DFT results

Within r2SCAN+rVV10, In2(SO4)3·5H2O [P-1] is found to have a bulk over shear modulus of 1.86, a longitudinal sound speed of 4.36 km/s, a transverse sound speed of 2.44 km/s, a mean sound speed of 2.72 km/s, a Debye temperature of 369 K and a minimum lattice thermal conductivity of 1.1 W/(m K). HfZrCo2 [Fm-3m] was studied in DFT-r2SCAN (remark: metallic, and in good metals electrons carry most of the heat), where its bulk over shear modulus equals 1.87, its longitudinal sound speed equals 4.95 km/s, its transverse sound speed equals 2.76 km/s, its mean sound speed equals 3.08 km/s, its Debye temperature equals 362 K and its minimum lattice thermal conductivity equals 0.91 W/(m K). Within DFT-r2SCAN, Cr3RuN [Pm-3m] (remark: metallic, and in good metals electrons carry most of the heat) is found to have a bulk over shear modulus of 1.48, a longitudinal sound speed of 6.38 km/s, a transverse sound speed of 3.80 km/s, a mean sound speed of 4.21 km/s, a Debye temperature of 551 K and a minimum lattice thermal conductivity of 1.5 W/(m K). Within DFT-r2SCAN, ScNi6Ge4 [P-6m2] (remark: metallic, and in good metals electrons carry most of the heat) is found to have a bulk over shear modulus of 2.96, a longitudinal sound speed of 5.55 km/s, a transverse sound speed of 2.68 km/s, a mean sound speed of 3.01 km/s, a Debye temperature of 380 K and a minimum lattice thermal conductivity of 1.1 W/(m K). Within DFT-r2SCAN, Ca3GaAlSn2 [Imm2] (remark: metallic, and in good metals electrons carry most of the heat) is found to have a bulk over shear modulus of 1.47, a longitudinal sound speed of 4.70 km/s, a transverse sound speed of 2.80 km/s, a mean sound speed of 3.10 km/s, a Debye temperature of 305 K and a minimum lattice thermal conductivity of 0.63 W/(m K). AsS2 [C2] was studied in r2SCAN+rVV10, where its bulk over shear modulus equals 2.09, its longitudinal sound speed equals 3.21 km/s, its transverse sound speed equals 1.73 km/s, its mean sound speed equals 1.94 km/s, its Debye temperature equals 201 K and its minimum lattice thermal conductivity equals 0.45 W/(m K). Zr6CoIn2 [P-62m] was studied in DFT-r2SCAN (remark: metallic, and in good metals electrons carry most of the heat), where its bulk over shear modulus equals 2.04, its longitudinal sound speed equals 4.93 km/s, its transverse sound speed equals 2.68 km/s, its mean sound speed equals 2.99 km/s, its Debye temperature equals 320 K and its minimum lattice thermal conductivity equals 0.74 W/(m K). Within DFT-r2SCAN, MnAg3Au4 [I4/mmm] (remark: metallic, and in good metals electrons carry most of the heat) is found to have a bulk over shear modulus of 4.11, a longitudinal sound speed of 3.43 km/s, a transverse sound speed of 1.47 km/s, a mean sound speed of 1.66 km/s, a Debye temperature of 192 K and a minimum lattice thermal conductivity of 0.53 W/(m K). cubic K2MnF6 was studied in r2SCAN+U, where its bulk over shear modulus equals 2.05, its longitudinal sound speed equals 3.57 km/s, its transverse sound speed equals 1.94 km/s, its mean sound speed equals 2.16 km/s, its Debye temperature equals 262 K and its minimum lattice thermal conductivity equals 0.68 W/(m K). C6H6KNaO7 [P-1] was studied in r2SCAN+rVV10, where its bulk over shear modulus equals 1.79, its longitudinal sound speed equals 4.73 km/s, its transverse sound speed equals 2.68 km/s, its mean sound speed equals 2.98 km/s, its Debye temperature equals 409 K and its minimum lattice thermal conductivity equals 1.2 W/(m K). CsAcS2 [R-3m] was studied in r2SCAN+rVV10, where its bulk over shear modulus equals 1.86, its longitudinal sound speed equals 3.60 km/s, its transverse sound speed equals 2.02 km/s, its mean sound speed equals 2.24 km/s, its Debye temperature equals 205 K and its minimum lattice thermal conductivity equals 0.40 W/(m K). Sr5Si2As [I4/mcm] was studied in DFT-r2SCAN, where its bulk over shear modulus equals 1.38, its longitudinal sound speed equals 4.37 km/s, its transverse sound speed equals 2.65 km/s, its mean sound speed equals 2.93 km/s, its Debye temperature equals 276 K and its minimum lattice thermal conductivity equals 0.54 W/(m K). Within DFT-r2SCAN, MgMnIn4S8 [R3m] is found to have a bulk over shear modulus of 2.73, a longitudinal sound speed of 5.08 km/s, a transverse sound speed of 2.52 km/s, a mean sound speed of 2.83 km/s, a Debye temperature of 299 K and a minimum lattice thermal conductivity of 0.71 W/(m K). Within DFT-r2SCAN, Sc3HfCo8 [R3m] (remark: metallic, and in good metals electrons carry most of the heat) is found to have a bulk over shear modulus of 4.52, a longitudinal sound speed of 4.82 km/s, a transverse sound speed of 1.99 km/s, a mean sound speed of 2.25 km/s, a Debye temperature of 281 K and a minimum lattice thermal conductivity of 0.86 W/(m K). Zn2(SeO3)F2 [Pnma] was studied in DFT-r2SCAN, where its bulk over shear modulus equals 2.01, its longitudinal sound speed equals 5.15 km/s, its transverse sound speed equals 2.82 km/s, its mean sound speed equals 3.14 km/s, its Debye temperature equals 408 K and its minimum lattice thermal conductivity equals 1.1 W/(m K). TmAgGe [P-62m] was studied in DFT-r2SCAN (remark: metallic, and in good metals electrons carry most of the heat), where its bulk over shear modulus equals 1.62, its longitudinal sound speed equals 4.25 km/s, its transverse sound speed equals 2.47 km/s, its mean sound speed equals 2.74 km/s, its Debye temperature equals 301 K and its minimum lattice thermal conductivity equals 0.70 W/(m K). Y2PtGe2 [C2/m] was studied in DFT-r2SCAN (remark: metallic, and in good metals electrons carry most of the heat), where its bulk over shear modulus equals 1.87, its longitudinal sound speed equals 4.62 km/s, its transverse sound speed equals 2.58 km/s, its mean sound speed equals 2.88 km/s, its Debye temperature equals 311 K and its minimum lattice thermal conductivity equals 0.72 W/(m K). Ag2PdF5 [Immm] was studied in DFT-r2SCAN, where its bulk over shear modulus equals 4.11, its longitudinal sound speed equals 3.75 km/s, its transverse sound speed equals 1.61 km/s, its mean sound speed equals 1.82 km/s, its Debye temperature equals 224 K and its minimum lattice thermal conductivity equals 0.66 W/(m K). C2H10Br2N4OS2 [P2/c] was studied in r2SCAN+rVV10, where its bulk over shear modulus equals 2.96, its longitudinal sound speed equals 3.20 km/s, its transverse sound speed equals 1.54 km/s, its mean sound speed equals 1.74 km/s, its Debye temperature equals 225 K and its minimum lattice thermal conductivity equals 0.66 W/(m K). Ba2TiO3(TeO3) [R3] was studied in DFT-r2SCAN, where its bulk over shear modulus equals 3.34, its longitudinal sound speed equals 3.96 km/s, its transverse sound speed equals 1.83 km/s, its mean sound speed equals 2.07 km/s, its Debye temperature equals 248 K and its minimum lattice thermal conductivity equals 0.69 W/(m K). Within DFT-r2SCAN, SrMg2Zn2Sn2 [R-3m] (remark: metallic, and in good metals electrons carry most of the heat) is found to have a bulk over shear modulus of 1.88, a longitudinal sound speed of 3.84 km/s, a transverse sound speed of 2.14 km/s, a mean sound speed of 2.38 km/s, a Debye temperature of 247 K and a minimum lattice thermal conductivity of 0.55 W/(m K). La3NbPd12 [P4/mmm] was studied in DFT-r2SCAN (remark: metallic, and in good metals electrons carry most of the heat), where its bulk over shear modulus equals 2.38, its longitudinal sound speed equals 4.46 km/s, its transverse sound speed equals 2.32 km/s, its mean sound speed equals 2.59 km/s, its Debye temperature equals 296 K and its minimum lattice thermal conductivity equals 0.75 W/(m K). Mn3Cr3Nb2O16 [P1] was studied in r2SCAN+U, where its bulk over shear modulus equals 1.92, its longitudinal sound speed equals 6.86 km/s, its transverse sound speed equals 3.80 km/s, its mean sound speed equals 4.24 km/s, its Debye temperature equals 565 K and its minimum lattice thermal conductivity equals 1.6 W/(m K). AgCrTeF2 [P4/mmm] was studied in DFT-r2SCAN (remark: metallic, and in good metals electrons carry most of the heat), where its bulk over shear modulus equals 2.05, its longitudinal sound speed equals 4.48 km/s, its transverse sound speed equals 2.44 km/s, its mean sound speed equals 2.72 km/s, its Debye temperature equals 309 K and its minimum lattice thermal conductivity equals 0.76 W/(m K).